Computed values

According to DFT (r2SCAN), a Si dangling bond (backed by three O) with added H near the interface of SiO2 on Si(001) under 1.5% biaxial compression (3.3 Å into the amorphous SiO2 from interface 2) (remark: one site in one model; shallow levels aren't counted; a lower structure may be missing) has a stable charge across the gap of Si of 0.00 e.